Simulation summary

According to PET-OMat-S (machine-learned potential), Al3Ni2Ti (P4/mmm, no. 123) has a ΔE_f of -0.59 eV per atom. At the LDA+SOC level, As2BaSr2 (P-3m1, no. 164) (remark: doubtful: it includes the strain energy of another functional's geometry) shows a ΔE_f of -1.14 eV per atom. At the TPSS level, NNiSiY (P4/nmm, no. 129) (remark: doubtful: it includes the strain energy of another functional's geometry) shows a ΔE_f of -1.18 eV per atom. According to DFT-LDA, VPt (P4/mmm) has a ΔE_f of -0.57 eV per atom. According to DFT (PBEsol), SSeZn2 (P-4m2, no. 115) has a ΔE_f of -0.74 eV per atom. According to rev-vdW-DF2, AuBiSn (F-43m, no. 216) has a ΔE_f of -0.03 eV per atom. At the vdW-DF3-opt1 level, C2TaV2 (R-3m, no. 166) shows a ΔE_f of -0.59 eV per atom. At the DFT (PBEsol) level, B4LuY3 (Cm, no. 8) shows a ΔE_f of -0.43 eV per atom.